First-principles data

trigonal Ga2AlP2As(11-20) surface [P3m1, trigonal], 5.9 Å thin film
functional: r²SCAN
mean nearest-neighbour (NN) spacing: 2.354 Å
film thickness measured between the outermost atomic centers: 4.509 Å
shortest interatomic distance: 2.314 Å

trigonal InAl2P2As(11-20) surface [P3m1, trigonal], 4.0 Å thin film
functional: PBEsol
mean nearest-neighbour (NN) spacing: 2.359 Å
film thickness measured between the outermost atomic centers: 2.629 Å
shortest interatomic distance: 2.300 Å

monoclinic ordered Ge0.5Si0.5O2(010) surface [P2_1/c, monoclinic], 4.3 Å thin film
functional: PBEsol
mean nearest-neighbour (NN) spacing: 1.744 Å
film thickness measured between the outermost atomic centers: 4.024 Å
shortest interatomic distance: 1.707 Å

monoclinic TiMoGeSi3(100) surface [C2, monoclinic], 6.2 Å thin film
functional: PBEsol
mean nearest-neighbour (NN) spacing: 2.526 Å
film thickness measured between the outermost atomic centers: 4.421 Å
shortest interatomic distance: 2.442 Å

cubic Ni (nickel) [Fm-3m, cubic], (001) surface plane, 5.2 Å thin film
functional: PBEsol
mean nearest-neighbour (NN) spacing: 2.414 Å
film thickness measured between the outermost atomic centers: 3.363 Å
shortest interatomic distance: 2.414 Å

SnSiO4 [Cmmm], (010) surface, 13.0 Å film
functional: PBE
mean nearest-neighbour (NN) spacing: 1.868 Å
film thickness measured between the outermost atomic centers: 12.24 Å
shortest interatomic distance: 1.765 Å

trigonal Ti2VCN2(11-20) surface [P3m1, trigonal], 4.4 Å thin film
functional: PBEsol
mean nearest-neighbour (NN) spacing: 1.999 Å
film thickness measured between the outermost atomic centers: 3.052 Å
shortest interatomic distance: 1.930 Å

rhombohedral ScInO3(11-20) surface [R3c, rhombohedral], 8.0 Å thin film
functional: LDA
mean nearest-neighbour (NN) spacing: 2.028 Å
film thickness measured between the outermost atomic centers: 6.854 Å
shortest interatomic distance: 1.969 Å

Hf3TiN2 [Amm2], (010) surface, 3.7 Å film
functional: PBEsol
mean nearest-neighbour (NN) spacing: 2.123 Å
film thickness measured between the outermost atomic centers: 2.845 Å
shortest interatomic distance: 2.081 Å

CoAgAl [I4mm], (100) surface, 7.3 Å film
functional: PBE
mean nearest-neighbour (NN) spacing: 2.468 Å
film thickness measured between the outermost atomic centers: 5.916 Å
shortest interatomic distance: 2.318 Å

body-centered cubic molybdenum(001) surface, 12.6 Å thin film
functional: PBE
mean nearest-neighbour (NN) spacing: 2.661 Å
film thickness measured between the outermost atomic centers: 10.75 Å
shortest interatomic distance: 2.623 Å

hexagonal zinc(II) sulfide(10-10) surface, 6.6 Å thin film
functional: r²SCAN
mean nearest-neighbour (NN) spacing: 2.250 Å
film thickness measured between the outermost atomic centers: 4.739 Å
shortest interatomic distance: 2.211 Å

hexagonal Os (osmium) [P6_3/mmc, hexagonal], (0001) surface plane, 13.0 Å thin film
functional: PBE
mean nearest-neighbour (NN) spacing: 2.644 Å
film thickness measured between the outermost atomic centers: 10.71 Å
shortest interatomic distance: 2.623 Å

orthorhombic ordered NbAs0.5P0.5(010) surface [Imm2, orthorhombic], 8.5 Å thin film
functional: PBEsol
mean nearest-neighbour (NN) spacing: 2.506 Å
film thickness measured between the outermost atomic centers: 7.025 Å
shortest interatomic distance: 2.450 Å

tetragonal In2AlAs3(100) surface [I-4m2, tetragonal], 8.5 Å thin film
functional: PBE
mean nearest-neighbour (NN) spacing: 2.566 Å
film thickness measured between the outermost atomic centers: 7.004 Å
shortest interatomic distance: 2.456 Å

trigonal TiNbC(11-20) surface [P3m1, trigonal], 7.6 Å thin film
functional: PBEsol
mean nearest-neighbour (NN) spacing: 2.064 Å
film thickness measured between the outermost atomic centers: 6.026 Å
shortest interatomic distance: 2.012 Å

WMo2Re2S10 [Cm], sheet, 2 layers
functional: PBE+D3(BJ)
mean nearest-neighbour (NN) spacing: 2.381 Å
separation of the outermost nuclei along the surface normal: 9.270 Å
mean interlayer spacing ⟨d⟩: 6.016 Å

monoclinic AlPO4 (aluminum orthophosphate) [P2_1, monoclinic], (001) surface plane, 13.5 Å thin film
functional: PBE
mean nearest-neighbour (NN) spacing: 1.584 Å
film thickness measured between the outermost atomic centers: 10.14 Å
shortest interatomic distance: 1.507 Å

orthorhombic BeVMn(010) surface [Ama2, orthorhombic], 3.9 Å thin film
functional: PBEsol
remark: doubtful
mean nearest-neighbour (NN) spacing: 2.165 Å
film thickness measured between the outermost atomic centers: 2.801 Å
shortest interatomic distance: 2.153 Å

tetragonal ordered W0.5Mo0.5B(100) surface [I-4m2, tetragonal], 4.7 Å thin film
functional: PBEsol
mean nearest-neighbour (NN) spacing: 2.027 Å
film thickness measured between the outermost atomic centers: 3.074 Å
shortest interatomic distance: 1.782 Å

Heusler TiRu2Al [Fm-3m], (110) surface, 4.3 Å film
functional: PBEsol
mean nearest-neighbour (NN) spacing: 2.473 Å
film thickness measured between the outermost atomic centers: 2.248 Å
shortest interatomic distance: 2.439 Å

orthorhombic LaScO3 [Pnma], (100) surface, 8.7 Å film
functional: PBEsol
mean nearest-neighbour (NN) spacing: 2.109 Å
film thickness measured between the outermost atomic centers: 7.489 Å
shortest interatomic distance: 1.990 Å

orthorhombic ordered W0.5Mo0.5S2 [Pmma, orthorhombic], 2D sheet, 2-layer
functional: PBE+D3(BJ)
mean nearest-neighbour (NN) spacing: 2.403 Å
separation of the outermost nuclei along the surface normal: 9.217 Å
mean interlayer spacing ⟨d⟩: 6.075 Å

orthorhombic BiSc2N3(010) surface [Immm, orthorhombic], 7.2 Å thin film
functional: PBE
mean nearest-neighbour (NN) spacing: 2.283 Å
film thickness measured between the outermost atomic centers: 4.884 Å
shortest interatomic distance: 2.224 Å

rhombohedral graphite (C) [R-3m], sheet, 2 layers
functional: rev-vdW-DF2
mean nearest-neighbour (NN) spacing: 1.423 Å
separation of the outermost nuclei along the surface normal: 3.336 Å
mean interlayer spacing ⟨d⟩: 3.335 Å

Co (cobalt), thin (110)-oriented layer, ~9 Å thick, outermost Co replaced by Pd
functional: PBEsol
mean nearest-neighbour (NN) spacing: 2.414 Å
separation of the outermost nuclei along the surface normal: 7.650 Å
shortest interatomic distance between a substituted site and the remainder of the film: 2.556 Å

InGaNAs [P3m1], (11-20) surface, 7.5 Å film
functional: PBEsol
mean nearest-neighbour (NN) spacing: 2.072 Å
film thickness measured between the outermost atomic centers: 6.780 Å
shortest interatomic distance: 1.838 Å

trigonal Hg2ZnS2Se(11-20) surface [P3m1, trigonal], 4.2 Å thin film
functional: PBE
mean nearest-neighbour (NN) spacing: 2.416 Å
film thickness measured between the outermost atomic centers: 2.773 Å
shortest interatomic distance: 2.268 Å

tetragonal MnNbO4(100) surface [I-4m2, tetragonal], 7.9 Å thin film
functional: PBE
mean nearest-neighbour (NN) spacing: 1.899 Å
film thickness measured between the outermost atomic centers: 6.639 Å
shortest interatomic distance: 1.790 Å

tetragonal ordered In0.5Ga0.5Bi(001) surface [P-4m2, tetragonal], 19.0 Å thin film
functional: LDA
mean nearest-neighbour (NN) spacing: 2.954 Å
film thickness measured between the outermost atomic centers: 18.09 Å
shortest interatomic distance: 2.910 Å

TiSi2 (titanium disilicide), thin (001)-oriented layer, ~8 Å thick, outermost Ti replaced by V
functional: LDA
mean nearest-neighbour (NN) spacing: 2.441 Å
separation of the outermost nuclei along the surface normal: 6.402 Å
shortest interatomic distance between a substituted site and the remainder of the film: 2.389 Å

rhombohedral ordered SnS0.2Se0.8(11-20) surface [R-3m, rhombohedral], 4.2 Å thin film
functional: PBEsol
mean nearest-neighbour (NN) spacing: 2.706 Å
film thickness measured between the outermost atomic centers: 2.140 Å
shortest interatomic distance: 2.626 Å